DFT results

SiO<sub>2</sub>/4H-SiC(1-100) interface, Si atom (bonded to 3 O at 1.56 to 1.57 Å; 2.1 Å from the defect's centre; 4.4 Å into the amorphous SiO2 from the interface) at an O vacancy (charge +2; 2.6 Å into the amorphous SiO2 from the interface) in a stack
functional: HSE06
remark: one small model of the interface
ground-state IAO charge of Si: 1.90 e